Calculated properties

ordered PtS1.5Se0.5, neutral sulfur-on-selenium antisite defect (S_Se) in a sheet, 36-atom cell by optPBE-vdW (remark: doubtful) → EA 4.67 eV
(110) monoclinic RbHgF2Br surface [P2_1/m], 3.9 Å film by DFT-LDA → EA 3.56 eV
monoclinic barium gallium tin arsenide (Ba2GaSnAs) [P2_1/m], (010) face, 6.9 Å film by HSE12 → EA 3.29 eV
monoclinic hafnium tin selenide (Hf3SnSe8) [P2/m], isolated sheet, 2 layers by r²SCAN+D3(BJ) → EA 5.82 eV
monoclinic tin selenide (Sn3Se4) [C2/m], (001) face, 12.4 Å film by HSE06 hybrid DFT → EA 4.91 eV
(010) orthorhombic tin monoxide surface [P2_12_12_1], 13.6 Å film by DFT (PBEsol) → EA 3.77 eV [experimental value: SnO (P4/nmm): electron affinity = 3.8 eV (printed film about 4 nm thick, UPS)]
monoclinic magnesium copper indium sulfide (MgCu2In2S5) [Cm], (010) face, 7.9 Å film by DFT (PBEsol) → EA 4.34 eV
AuGaSe2 [Pna21], (010) surface, 8.5 Å film by HSE06 hybrid DFT → EA 3.57 eV